We ran r2SCAN+rVV10 on K2Al2Sb3 (P21/c) and found that its number of 3p electrons per potassium atom in filled states is 6.0, its normalized first moment of the occupied K 3p projected density of states about the VBM is -14.55 eV, its number of 3p electrons per aluminum atom in filled states is 1.9, its number of 5s electrons per antimony atom in filled states is 1.6, its normalized first moment of the occupied Sb 5s projected density of states about the VBM is -8.60 eV and its number of 5p electrons per antimony atom in filled states is 3.9.

When monoclinic ZrTiC (C2/m, No. 12) is calculated with r²SCAN (remark: metallic, and in good metals electrons carry most of the heat), the Wiedemann–Franz electronic thermal conductivity at 300 K is 20 W/(m K), the Pugh's ratio B/G is 1.90, the longitudinal speed of sound is 6.29 km s⁻¹, the transverse speed of sound is 3.50 km s⁻¹, the average sound speed v_avg is 3.89 km s⁻¹, the Debye temperature is 468 K and the minimum lattice thermal conductivity is 1.2 W/(m K).

When Zr2FeSi2 (Immm) is calculated with r²SCAN, the partial DOS of Zr 4d states at EF per eV and Zr atom is 0.61, the partial DOS of Fe 3d states at EF per eV and Fe atom is 0.98 and the partial DOS of Si 3p states at EF per eV and Si atom is 0.11.

When tetragonal Cs₃Ca₂I₂Br₅ (I4/mmm, No. 139) is calculated with r2SCAN+rVV10, the distance to the convex hull is 0.0 meV/atom, the cohesive energy is 3.56 eV per atom, the density is 3.90 g/cm^3 and the ΔEf with SOC is -2.127 eV per atom.

We ran r²SCAN on BaGa2O4 (C2) and found that its average Bader charge of Ba is 1.65 e, its average Bader charge of Ga is 1.89 e and its average Bader charge of O is -1.36 e.

When Mg3In4Bi5 (C2/m) is calculated with r2SCAN+rVV10, the D(EF) with spin-orbit interaction is 0.38 per eV per atom.

When tetragonal Sr₂RhCu₃As₄ (P4̄m2, No. 115) is calculated with r²SCAN, the reflectivity (450 nm) is 34 %, the reflectivity (550 nm) is 42 %, the reflectivity (633 nm) is 53 % and the reflectivity (650 nm) is 54 %.

We ran r2SCAN+U+rVV10 on Pb2Mn3O8 (C2/m) and found that its number of 6s electrons per lead atom in filled states is 1.8, its normalized first moment of the occupied Pb 6s projected density of states about the VBM is -5.66 eV, its number of 6p electrons per lead atom in filled states is 0.9, its normalized first moment of the occupied Pb 6p projected density of states about the VBM is -3.52 eV, its number of 3d electrons per manganese atom in filled states is 4.8 and its normalized first moment of the occupied Mn 3d projected density of states about the VBM is -4.40 eV.